Crystal, Space group, Case, Functional, Isotropic HFCC for ¹³C [MHz], ¹³C anisotropic hyperfine parameter b (A∥ = a + 2b) [MHz], Atomic spin population (Voronoi partitioning) [electrons], net s-electron spin within the atom's projector augmented-wave sphere [electrons], Np↑ − Np↓ in the atom's PAW sphere [electrons]
C (carbon), Fd-3m, "Ag substitutional (Ag_C), charge +2, spin 1/2, about C3v symmetry, nucleus: C with 4 C at 1.53 to 1.56 Å, 2.55 Å from the atom with the most spin, mean of 6 alike", HSE06 hybrid DFT, 5.67, 1.35, 0.009, 0.001, 0.006